{"formula": "InGaZnO₄ in the amorphous state", "case": "O atom (bonded to 2 In, 1 Ga and 1 Zn; 3.67 Å from the defect) at interstitial H (charge +1; as a hydroxyl; nearest metals Zn at 2.3 Å, In at 2.5 Å, Zn at 2.6 Å, Ga at 2.6 Å and Zn at 2.8 Å)", "xc": "DFT-r2SCAN", "remark": "not checked against measurements; a learned potential made the glass; without the cell's charged background, about 0.2 eV higher per unit of positive charge; with the core hole its sign may differ", "initial-state contribution to the O 1s binding energy shift from the average over O atoms in the defect-free film [eV]": 0.24, "initial-state ΔBE(O 1s) vs. the same atom without the defect [eV]": -0.02}